Calculated properties

[DFT-r2SCAN] Ca3Ag3Au in R-3: avg. Bader vol. (Ca) = 14.7 Å^3, avg. Bader vol. (Ag) = 31.2 Å^3, avg. Bader vol. (Au) = 32.3 Å^3
[DFT-r2SCAN] Hf2RhIn in P4/mmm: magnetic moment per atom = 0.00 μB/atom